First-principles data

Compound & Space group & Functional & ε$_{1}$ at 633 nm & Imaginary part of the relative permittivity at 633 nm \\
\hline
tetragonal CoRh$_{2}$Sb & - & r²SCAN & 6.6 & 24 \\
Ga$_{2}$Mg$_{5}$La & Immm & r²SCAN & -6.2 & 25 \\
Ga$_{2}$PdRh & P4/mmm & r²SCAN & -1.8 & 12 \\
Al$_{8}$LaCa$_{3}$ & R3m & r²SCAN & -5.2 & 22 \\
Y2Pd3Pt3 & Pmmm & r²SCAN & 17 & 20 \\
CuPd$_{12}$Sc$_{3}$ & P4/mmm & r²SCAN & 13 & 21 \\
CoGdSi$_{3}$ & I4mm & r²SCAN & 0.78 & 24 \\
Sn$_{2}$Zr$_{6}$Si & P$\bar{6}$2m & r²SCAN & -4.7 & 19 \\